C22H30N4O12Zn3 (No. 2)
functional: HSE
calculated electronic band gap: 3.2 eV